First-principles data

According to r2SCAN, a dangling orbital on nitrogen bridging two Si atoms close to where nitrided SiO₂ meets the (110) face of silicon (0.3 Å into the amorphous SiO2 from interface 2, total charge -1, reaction: N-H + H in a bond of the channel → bare N + H2) (remark: one path at one site in one model; the bonds that change differ from those named; only H's modes are counted; not checked against measurements) has a ZPE correction to the forward barrier (H) of -0.143 eV, a ΔZPE of the forward barrier for D of -0.101 eV, a change in reverse barrier height due to zero-point energy, H case of -0.002 eV, a zero-point energy correction to the reverse barrier for deuterium of -0.001 eV, a ZPE(final state) − ZPE(initial state), H isotope of -0.141 eV and a change in reaction energy due to zero-point energy, deuterated of -0.100 eV.